Computed values

TiNbCSi (Pmm2) | PET-MAD-S 1.6 (machine-learned potential) (remark: without LO-TO splitting) | highest optical phonon frequency at Γ 732 cm⁻¹
Mn4SSeTe2 (R3m) | PET-OMat-S (machine-learned potential) | formation energy per atom -0.23 eV/atom
Pb6CdSe7 (I4/mmm), (110) biaxial strain, ε = -1% | ωB97X (remark: doubtful: the k-mesh, or the interpolation on it, may be too coarse) | computed band-gap energy 7.54 eV
HfZr2N (C2) | r²SCAN | mean interatomic distance between hafnium and its 2 nearest neighbouring atoms 2.236 Å | mean interatomic distance between zirconium and its 2 nearest neighbouring atoms 2.267 Å
DyNi4Sn (Cmmm) | GGA-PBEsol | mean atomic volume 14.8 Å³/atom
BaSrPd2As2 (P-3m1) | r²SCAN | ab-plane electron-phonon resistivity at 300 K 24.00 μΩ cm | λ 0.602
Ta2CSi (Pmn21) | GGA-PBEsol | ΘD (elastic) 407.3 K
Zr3HfN2 (Amm2) | PET-MAD-S 1.6 (machine-learned potential) | mean atomic volume 15.9 Å³/atom
TiNb2Al (P42/mmc) | MACE-MPA-0 (machine-learned potential) | mean atomic volume 17.4 Å³/atom
FrCu3S2 (P-3m1) | r²SCAN | directionally averaged hole effective mass (harmonic mean) 0.705 mₑ
Ir2Al3 (I4/mmm) | HSEsol | computed band-gap energy 0.00 eV
OsSi4P4 (P1) | vdW-DF2 | computed band-gap energy 1.51 eV